Calculated properties

Within HSE06 at r2SCAN's lattice, scandium replacing hafnium next to nitrogen replacing oxygen in o-hafnium(IV) oxide (Pca21, orthorhombic) (charge +3, at a 3-fold site of O, C1 symmetry, local vibrational mode: the 2nd highest of 2, an asymmetric O-N-O stretch) (remark: its lab check passed, but had no case like this) is found to have a harmonic frequency ω of 1023 cm-1. Lithium at an interstitial site next to tin replacing silicon in quartz (silicon(IV) oxide) (P3221, trigonal) (charge 0, spin 1/2, about C1 symmetry, nucleus: Si with 4 O at 1.59 to 1.62 Å, 3.22 Å from the atom with the most spin) was studied in HSE06 (remark: the isotropic part lacks core polarization), where its A_iso(²⁹Si) equals -5.71 MHz and its A_dip(²⁹Si) (A∥ = A_iso + 2A_dip) equals -1.35 MHz.